Computed values

With r2SCAN meta-GGA, we obtain for RbNbTeO6 in Imma a density of 4.89 g/cm³, an energy above competing phases of -93 meV/atom and a cohesive energy of 5.00 eV/atom.

Calculations on Mg₅Pt₆Hg in P4/mmm with r2SCAN meta-GGA yield a density of 13.09 g/cm³, an energy above competing phases of 30 meV/atom, a cohesive energy of 4.36 eV/atom and a states at Fermi level of 0.21 per eV per atom.

Calculations on Ti₂PbN in P6₃/mmc with OFR2 yield a density of 8.80 g/cm³ and a states at Fermi level of 0.58 per eV per atom.

With r2SCAN+rVV10, we obtain for HfTa₂O₃(PO₄)₂F₂ in Pc a density of 5.13 g/cm³, an energy above competing phases of 21 meV/atom and a cohesive energy of 6.61 eV/atom.

Calculations on NaInS₂ in R3̄m with r2SCAN meta-GGA yield a density of 3.99 g/cm³, an energy above competing phases of -72 meV/atom and a cohesive energy of 3.45 eV/atom.

Calculations on LuCl2 in P63/mmc with r2SCAN+D4 yield a density of 5.59 g/cm³ and an energy above competing phases of 78 meV/atom.

Calculations on Y₃SiN₄H in I4/mcm with r2SCAN meta-GGA yield a density of 5.45 g/cm³, an energy above competing phases of 42 meV/atom and a cohesive energy of 5.85 eV/atom.

Calculations on NaPrO₂ in I4₁/amd with r2SCAN+rVV10 yield a density of 5.19 g/cm³ and an energy above competing phases of -80 meV/atom.